Calculated properties

Cu solute at the Σ5 (310)[001] STGB in bcc W (areal solute density 1.26 atoms/nm²) was studied in RPBE (remark: the same calculation in r2SCAN missed its lab check), where its segregation energy at the most favorable segregation site, referenced to the lowest-energy bulk W site (negative means segregation is favorable) equals -0.65 eV.